DFT-PBEsol predicts that LaNi$_{3}$PtGa$_{6}$ (Amm2, no. 38) has a density of states within about 0.4 eV of the Fermi level of 0.413 states/eV per atom.